Calculations on P substituting for Te (P_Te) in monoclinic Y4C2Te (P21/m) (on 1 of 4 sublattice sites) with r2SCAN+SOC yield a density of states within about 0.4 eV of the Fermi level of 0.464 states/eV per atom.

With r2SCAN+rVV10+SOC, we obtain for Sb substituting for Si in Pt3Si (Pnma) (1 in 8) a density of states within about 0.4 eV of the Fermi level of 0.322 states/eV per atom.

With HISS, we obtain for Pd substituting for Ni (Pd_Ni) in tetragonal Hf3Fe2Ni (P4/mmm) (on 1 of 4 sublattice sites) a density of states within about 0.4 eV of the Fermi level of 0.373 states/eV per atom.

With SG4, we obtain for Pt substituting for Ni (Pt_Ni) in tetragonal CaNi4Sn2 (I4/mcm) (on 1 of 16 sublattice sites) a density of states within about 0.4 eV of the Fermi level of 0.676 states/eV per atom.

Calculations on orthorhombic SrCoO2Br (Cmcm) with r2SCAN+rVV10 yield a density of states within about 0.4 eV of the Fermi level of 0.096 states/eV per atom, a spin polarisation near the Fermi level of -99.98 % and a largest spin moment on one atom of 1.717 μB.

Calculations on cubic TiV2Mo (F-43m) with LDA yield a density of states within about 0.4 eV of the Fermi level of 1.661 states/eV per atom.

With r²SCAN, we obtain for a neutral Pd-on-Fe antisite (Pd_Fe) (site 4 of 4) in cubic Fe15Pd (Pm-3m) (supercell of 32 atoms) a density of states within about 0.4 eV of the Fermi level of 0.603 states/eV per atom, a spin polarisation near the Fermi level of -57.94 %, a net spin moment of the cell of 79.31 μB and a largest spin moment on one atom of 2.870 μB.

Calculations on cubic Ti4Ag4Cu4Al3Ga (P-43m) with LDA yield a density of states within about 0.4 eV of the Fermi level of 0.610 states/eV per atom.